Simulation summary

* bare Mo(110), O atom (bonded to 3 Mo of the surface; one of 2 alike) of reacted RuO4 (split into ORu (on Mo) and 3 × O (on Mo)), coverage 0.89 per nm²: PBEsol ΔSCF on r2SCAN+rVV10 geometries (remark: its lab check passed, but had no case like this; other products may be lower) O 1s BE (vs. EF, one-point calibration to experiment) 530.43 eV
* polar orthorhombic (Pca21) HfO2 with Ca on 6.25% of the cation sites and compensating vacancies on 3.12% of the O sites, (001) layer biaxially strained by +2%, one Hf30Ca2O62 quasirandom cell, no configurational averaging: LDA (remark: not checked against measurements) mean static relative permittivity at constant strain 22.7, static dielectric constant perpendicular to the film plane at constant strain 23.1, direction-averaged optical permittivity 5.01, static relative permittivity εr along the long axis a at constant strain 20.4, constant-strain static dielectric constant, b-axis component 24.7, εc at fixed strain (static, polar axis) 23.1
* amorphous Al2O3 capped with amorphous ZrO2, O atom (bonded to 3 Zr at 2.04 to 2.22 Å; 0.7 Å into the amorphous ZrO2 from the interface) in a stack: HSE06 (remark: one small model of the interface) IAO-derived net atomic charge q(O) in the ground state -0.76 e
* indium gallium zinc oxide (InGaZnO4) (space group P2/m), Ga_Zn–V_In complex, Ga and Zn ordered in rows, charge -2, on the In site with 6 O at 2.15 to 2.21 Å, atom: Ga with 5 O at 1.82 to 2.35 Å, part of the defect: r2SCAN ΔSCF (remark: such values missed their lab check, which had only other elements) ΔEB(Ga 2p) relative to the perfect crystal -0.30 eV, initial-state Ga 2p binding-energy shift with respect to the pristine crystal -0.30 eV, final-state contribution to the Ga 2p core-level shift relative to the perfect crystal 0.00 eV
* Ce-doped monoclinic ZrO2 (P21/c) with 12.5% of cation sites substituted, fully relaxed, single Zr28Ce4O64 SQS: HSE06 on r2SCAN+rVV10 geometries (remark: not checked against measurements) shift of the highest occupied level from its position in the polar Pca2_1 phase, using anion alignment -0.03 eV, ΔE_CBM vs polar Pca21 phase (anion alignment) 0.05 eV
* amorphous SiO2 with 4.1 OH groups/nm², C atom (in a molecule with no bond to the surface; bonded to 3 H and Si; one of 3 alike) of intact adsorbed SiMe3(NEt2), at a coverage of 0.69/nm²: r2SCAN ΔSCF on r2SCAN+rVV10 geometries (remark: its lab check passed, but had no case like this; one small patch, and a learned potential made the glass; the surface is metastable, as it has a lower form; at best metastable, as a reacted form is lower) C 1s binding energy (referenced to the vacuum level of the adsorbate-free surface, calibrated to one measured line) 289.57 eV
* gaseous Fe(CO)4(NMe3): ωB97M-V//PBE0-D3(BJ) ground-state spin multiplicity (2S+1) 1
* 3R-MoS2, Sn_S defect, lattice site of multiplicity 3 and Wyckoff letter a, bonded to 3 Mo, bond lengths averaging 2.40 Å: DD-RSH-CAM lowest thermodynamically stable charge state -2 e
* an N vacancy near the interface of Si3N4 on the polar faces of Al0.25Ga0.75N, 3.3 Å into the Al0.25Ga0.75N from interface 2, the N face, (000-1), of Al0.25Ga0.75N against Si3N4, at a site bonded to 1 Al + 3 Ga: HSE06 (remark: one site in one model; this method missed its lab check) U_eff = E(q+1) + E(q−1) − 2E(q) at q = +1 2.42 eV, U_eff = E(q+1) + E(q−1) − 2E(q) at q = 0 -0.70 eV
* substitutional Cl at the O site in a-InGaZnO with In:Ga:Zn = 1:2:1, site-averaged: HSE06 (relaxed in HSE06) (remark: a learned potential made the glass; not checked against measurements; the sites that gave a value needn't be typical) V_O filling energy per ½Cl2 (charge 0 vacant, +1 occupied, εF at the CBM, negative if energy is released) -1.84 eV, V_O filling energy per ½Cl2 (charge +2 vacant, +1 occupied, εF at the CBM, negative if energy is released) -2.41 eV
* hydroxylated m-HfO2(-111) with terminal and bridging OH coverages of 2.3 and 2.3 nm⁻², adsorbed product of the step O-Hf(NEtMe)3* → O-Hf(NEtMe)(NMeCHMe)* + HNEtMe (earlier: Hf(NEtMe)4 binds at O-H and loses NEtMe as HNEtMe), at a coverage of 0.76/nm²: r2SCAN on r2SCAN+rVV10 geometries (remark: the product may have lower forms) change in vacuum level on adsorption (after minus before) -0.62 eV
* one Ru atom on freestanding single-layer h-BN with an isolated N monovacancy, at its adsorption site for approach from above: r2SCAN+rVV10 (remark: this method missed its lab check) height above the mid-plane of the sheet 1.53 Å